## ordered Co2HfSi1.5Ge0.5 in #38
r²SCAN results
mean interatomic distance between germanium and its 5 nearest neighbouring atoms: 2.301 angstrom

## Ti2Co3NiSiGe3 in P1
r²SCAN results
mean interatomic distance between germanium and its 5 nearest neighbouring atoms: 2.297 angstrom